Q: What does DFT (PBEsol) give for In substituting for Ti (In_Ti) in C15 TiCo₂ (1 in 8)?
A: The substitution energy is 1.14 eV.

Q: What does DFT (PBEsol) give for HfZrSn (001) in Pnma (13.6 Å film)?
A: The WF is 3.34 eV.

Task: estimate the optB86b-vdW result for Hg substituting for In (Hg_In) (site 2 of 2) in Mg₁₂PtIn₃ in P4/mmm (1 in 6) (remark: doubtful: it includes the strain energy of another functional's geometry).
Answer: substitution energy -0.29 eV

Task: estimate the DFT (PBEsol) result for the (010) surface of WSi2C3 in Imm2 (9.6 Å film).
Answer: WF 5.32 eV

Q: What does DFT (PBEsol) give for Ag₂PbBr₄ (010) in C2/m (11.2 Å film)?
A: The mean NN distance is 2.627 Å, the extent of the slab's atomic coordinates along the surface normal is 9.085 Å and the separation of the closest pair of atoms is 2.497 Å.

Q: What does HSEsol give for BaSrZnSeO₆ in F-43m?
A: The calculated band gap E_g is 1.80 eV.

Task: estimate the vdW-DF-cx result for B2 TiRu in Pm-3m.
Answer: density of states within about 0.4 eV of the Fermi energy 0.299 states/eV per atom

Task: estimate the r2SCAN meta-GGA result for C substituting for B (C_B) (9-fold site) in V₂MoB₄ in Immm (1 in 20).
Answer: density of states within about 0.4 eV of the Fermi energy 0.400 states/eV per atom